DFT results

## NaHgAs [I4/mmm]
r2SCAN+rVV10 results
computed least direct gap: 1.34 eV